Computed values

InGaZnO4 in the amorphous phase, Zn atom (bonded to 4 O; 3.81 Å from the defect) at an O vacancy holding one H (charge -1; as H on metal; the missing O was bonded to 1 In, 1 Ga and 1 Zn; nearest metals In at 1.5 Å, Ga at 1.6 Å, Ga at 2.6 Å, Ga at 3.5 Å and Ga at 3.6 Å); r2SCAN (remark: such values missed their lab check; a learned potential made the glass; the structure isn't a minimum in HSE06; metals trap two of the electrons, and in HSE06 such forms are almost never as stable as charge +1); quadrupole coupling C_Q of ⁶⁷Zn: -27.8 MHz; field-gradient asymmetry η: 0.24